Computed values

LDA run on Sn5Ge3O8 (Pmm2), sheet, 1 layer finished: electron affinity = 3.52 eV
LDA run on Ga3Al2P3Sb2(11-20) (R3m), 4.0 Å thick finished: electron affinity = 3.84 eV
r2SCAN run on FeTa2O6 (C2/m), (010) surface, 5.6 Å film finished: electron affinity = 2.74 eV
r2SCAN+D3(BJ)-ATM run on Mg2SeI2, two-dimensional crystal finished: electron affinity = 3.20 eV
PBEsol+U run on ordered Mg0.5Hg0.5S, (010)-oriented film, ≈9-Å-thick layer, indices in the ordered crystal's lattice basis finished: electron affinity = 4.37 eV
r2SCAN run on MnPt3O8 (R-3m), sheet, 2 layers (remark: not the ground state) finished: electron affinity = 5.93 eV
HSE06 run on Sr2BiI (R-3m), (11-20) surface, 7.3 Å film finished: electron affinity = 2.92 eV
r2SCAN run on SrCrO4 (I41/a), (001) surface, 6.1 Å film finished: electron affinity = 4.35 eV
HISS+SOC run on BaPdO3 (C2/m), (100) surface, 9.7 Å film finished: electron affinity = 1.52 eV
r2SCAN+D3(BJ) run on pseudobrookite-type Sc2TiO5(010), 10.2 Å thick finished: electron affinity = 3.52 eV
HSE06+D3 run on NiPSe3 (nickel phosphorus triselenide) (R-3), two-dimensional crystal, 2 layers thick (remark: not the ground state) finished: electron affinity = 4.06 eV
PBEsol+D3(BJ) run on InGeTe3, two-dimensional crystal finished: electron affinity = 4.26 eV
PBEsol+D3 run on Mg2CdZn2Se5(100) (I-4m2), 4.1 Å thick finished: electron affinity = 3.26 eV
sX-LDA run on HfTeH2(11-20) (R3m), 10.6 Å thick finished: electron affinity = 3.98 eV
rSCAN run on Sn3S4Se2, two-dimensional crystal finished: electron affinity = 5.26 eV
HISS+SOC run on HfTiSSe3 (Pm), two-dimensional crystal, 2 layers thick (remark: doubtful: this k-mesh is coarse for a metal) finished: electron affinity = 5.27 eV
PBEsol run on In3Se2S2(010) (C2/m), 7.7 Å thick finished: electron affinity = 3.97 eV
HSE12 run on In2Al3PAs4 (Cm), (010) surface, 8.2 Å film finished: electron affinity = 3.80 eV
r2SCAN run on BaI4(100) (P-1), 11.5 Å thick finished: electron affinity = 4.51 eV
HISS run on K2UF6 (P-62m), (10-10) surface, 11.3 Å film finished: electron affinity = 0.92 eV
rev-vdW-DF2 run on InRhBr6 (C2), two-dimensional crystal, 2 layers thick finished: electron affinity = 4.95 eV
HSE06 run on Ga3AlBAs5(100) (Imm2), 3.8 Å thick finished: electron affinity = 3.55 eV
HSE06 run on Sr2In2O5(100) (C2/m), 9.6 Å thick finished: electron affinity = 2.09 eV
HISS run on Mo2S2SeTe, As substituting for S (site 2 of 2) in a sheet, 12.5% As (remark: doubtful) finished: electron affinity = 4.91 eV
rev-vdW-DF2 run on TiMoS4 (Cm), two-dimensional crystal, 2 layers thick finished: electron affinity = 6.26 eV
r2SCAN+rVV10 run on Si2GeSn (Fmm2), (100) surface, 12.1 Å film, hydrogen-capped finished: electron affinity = 3.82 eV
r2SCAN run on hollandite-type manganese dioxide(110), 20.6 Å thick (remark: not the ground state) finished: electron affinity = 7.13 eV; vs measured: MnO2 (β, P42/mnm): electron affinity 5.29 eV (pyrolytic, high vacuum after heat treatment)
PBEsol+D3(BJ) run on Ba2CdZnO2S2(11-20) (P3m1), 8.2 Å thick finished: electron affinity = 1.65 eV
HSE06 run on ZnVO3(100) (Pnma), 7.7 Å thick (remark: doubtful) finished: electron affinity = 5.16 eV
HSE06 run on In2GaAlSe6(001) (C2/c), 10.5 Å thick finished: electron affinity = 4.22 eV
PBEsol run on InAlSb2 (P-4m2), (100) surface, 20.2 Å film finished: electron affinity = 4.06 eV
HSE06 run on NaCl-type strontium sulfide(001), 17.9 Å thick finished: electron affinity = 1.68 eV